DFT results

When lutetium-doped wurtzite Al<sub>0.83</sub>Sc<sub>0.17</sub>N (2.08% of cation sites) (stress-free, one quasi-random Al39Sc8LuN48 cell) is calculated with HSE06 hybrid DFT (remark: the same calculation in r2SCAN+rVV10 missed its lab check), the ε<sub>xx</sub>^∞ (x ⊥ c) is 4.49 and the ε<sub>∞</sub> parallel to c is 4.68.

When lanthanum-doped wurtzite GaN (16.7% of cation sites) ((0001) film at -2% biaxial strain, one quasi-random Ga40La8N48 cell) is calculated with r2SCAN meta-GGA (remark: the same calculation in r2SCAN+rVV10 missed its lab check), the ε<sub>xx</sub>^∞ (x ⊥ c) is 6.08 and the ε<sub>∞</sub> parallel to c is 6.33.

We ran r2SCAN meta-GGA on wurtzite AlN with Dy on 33.3% of the cation sites (stress-free, one quasi-random Al32Dy16N48 cell) (remark: the same calculation in r2SCAN+rVV10 missed its lab check) and found that its ε<sub>xx</sub>^∞ (x ⊥ c) is 5.24 and its ε<sub>∞</sub> parallel to c is 5.32.

We ran HSE06 hybrid DFT on wurtzite-structure AlN containing 8.33 at.% boron and 8.33 at.% gadolinium relative to total cations (stress-free, one quasi-random Al40B4Gd4N48 cell) (remark: the same calculation in r2SCAN+rVV10 missed its lab check) and found that its ε<sub>xx</sub>^∞ (x ⊥ c) is 4.53 and its ε<sub>∞</sub> parallel to c is 4.61.

We ran r2SCAN meta-GGA on wurtzite AlN with Mg on 8.33% of the cation sites and Zr on 8.33% of the cation sites ((0001) film at -2% biaxial strain, one quasi-random Al40Mg4Zr4N48 cell) (remark: the same calculation in r2SCAN+rVV10 missed its lab check) and found that its ε<sub>xx</sub>^∞ (x ⊥ c) is 4.53 and its ε<sub>∞</sub> parallel to c is 4.79.